DFT results

monoclinic Y₄SbPSe₂ (P2/m), 121Sb Mössbauer resonance by r²SCAN+rVV10 => Sb IS vs. InSb 1.67 mm/s, Sb quadrupole coupling constant -0.58 mm/s, EFG Vzz (Sb) 1.32 ×10²¹ V/m², Sb quadrupolar asymmetry parameter ηQ 0.03
orthorhombic Rh₃BiTe (Pmc2₁) by r²SCAN => spectral width of the indefinite-permittivity range 0.00 eV, ⟨ε2^inter⟩ (800–2500 nm) 34
monoclinic YbSnBr₄ (P2/m) by r²SCAN+rVV10 shifted to the HSE06 gap => long-wavelength refractive index 2.06, high-frequency dielectric constant 4.24, refractive index at a wavelength of 589 nm 2.22, Δn(λ → ∞) 0.167, birefringence value (Δn) at λ = 589 nm 0.275, photon energy at which the direct absorption coefficient reaches 1 μm⁻¹ 2.29 eV
ZnGaAlF6 (P312) by r²SCAN => magnitude of CQ(Ga) 4.74 MHz, highest ν_NQR(Ga) 2.37 MHz, EFG Vzz (Al) 0.177 ×10²¹ V/m², Al quadrupolar asymmetry parameter ηQ 0.00, magnitude of CQ(Al) 0.627 MHz, highest ν_NQR(Al) 0.188 MHz
Ta4NbRu (P4/mmm) by r²SCAN => ωp 5.99 eV, rms band velocity at the Fermi level 5.84 ×10⁵ m/s, interconnect figure of merit ρλ 8.61 ×10⁻¹⁶ Ω m², minimum plasma energy ħω_p 3.98 eV, maximum plasma frequency 6.77 eV, ρλ along the most favorable axis 6.58 ×10⁻¹⁶ Ω m²
monoclinic AgAlSn (P2₁/m) by r²SCAN => NN Ag–Al separation 2.71 Å, dNN(Sn–Sn) 3.02 Å
monoclinic Ba₃Sn₂Sb₂ (C2/m) by r²SCAN+rVV10 => K0 35 GPa
trigonal Cs₂SF₆ (P-3m1) by r²SCAN shifted to the HSE06 gap => ordinary refractive index at 589 nm 1.70, refractive index at 589 nm for light polarized along c 1.69